Computed values

We ran GGA-PBE on Na3LiBrCl3 (space group Ima2, #46) and found that its CBM effective mass is 0.47 mₑ.
When ZrGeO4 (space group Pmn21) is calculated with GGA-PBE, the CBM effective mass is 0.38 mₑ.
Experiment gives unstrained GaP (zincblende, F-43m) an electron mass of 0.35 m_e (X minimum). We ran TASK on wurtzite GaP (space group P63mc) (+1.5% uniaxial strain along [1-100], other dimensions held) (remark: doubtful) and found that its CBM effective mass is 0.20 mₑ.
We ran r2SCAN meta-GGA on YSc2InN4 (space group R-3m, #166) and found that its CBM effective mass is 0.42 mₑ.
We ran PBEsol+D3 on LiAgGa2S4 (space group I-42m, #121) (+2.4% equibiaxial strain in (001), other strain components zero) (remark: doubtful: the differences between the cells may be largely numerical noise or rounding) and found that its CBM effective mass is 0.22 mₑ.
When GeSn3O4 (space group P4mm, #99) (using the CdSn3O4 cell parameters) is calculated with r2SCAN meta-GGA, the CBM effective mass is 0.30 mₑ.
When Cd3SSe2 (space group Cm, #8) (uniaxially strained by -1% along [001]) is calculated with vdW-DF-C09, the CBM effective mass is 0.08 mₑ.
We ran GGA-PBE on HfZrO4 (space group Pc, #7) (+2% equibiaxial strain in (010), other strain components zero) and found that its CBM effective mass is 1.95 mₑ.